Calculated properties

[r²SCAN] Sc₅GeTe₄ (100) surface in I4/m, 18.2 Å film: average nearest-neighbor distance = 2.759 angstrom, vertical distance between the film's topmost and bottommost nuclei = 17.98 angstrom, min. internuclear distance = 2.622 angstrom